Calculated properties

Task: estimate the transition-state theory on HSE06-D3(BJ)//r2SCAN+rVV10 result for the reaction [C4H7O2]* + MoCl5 → Cl* + [C4H7O2]MoCl4 at a full inhibitor layer of butanoic acid (bound by nPrCOOH + OH* → C4H7O2* + H2O; 3.4 per nm²), less one molecule per cell, on amorphous SiO2 with 4.1 OH per nm² (1.45 nm² cell, gas at 10 Pa) (remark: not checked against measurements; one patch of a glass that a learned potential made; the slab has a lower form; with estimated vibrations).
Answer: log10[k(400 °C)/s⁻¹] for the adsorbed precursor state reacting -2.1

Task: estimate the LAK on r2SCAN geometries result for an In atom (bonded to 4 O; 3.51 Å from the defect) at interstitial H (charge -1; as H on metal; nearest metals In at 1.7 Å, Ga at 1.9 Å, Ga at 2.9 Å, In at 3.4 Å and In at 3.5 Å) in amorphous InGaZnO4 (a-InGaZnO4) (remark: such values missed their lab check, which had only other elements; a learned potential made the glass; usually not the lowest form at this charge).
Answer: ¹¹⁵In nuclear quadrupole coupling constant (C_Q) 253 MHz